{"formula": "CaPd4Zn8", "sg": "I4/mmm", "xc": "r²SCAN", "states at the Fermi level per eV per atom of its element (Ca 3d)": 0.57, "states at the Fermi level per eV per atom of its element (Pd 4d)": 0.18, "states at the Fermi level per eV per atom of its element (Zn 3d)": 0.008}